Computed values

Q: What does PBE give for PtNiAl2 (space group Pmn21) (-4.5% uniaxial deformation along [010], cell otherwise fixed)?
A: The N(E) within ~0.2 eV of E_F is 0.337 states/eV per atom, the E_strain is 15.53 meV per atom and the tension-positive uniaxial stress is -7.452 GPa.